Calculated properties

[r2SCAN meta-GGA] K₂InGaTe₄ (space group #82) (remark: doubtful: the cell and its end members may not have kept one structure): ΔE_mix vs. I-42d KGaTe₂ and I-42d KInTe₂ = 1.547 meV/atom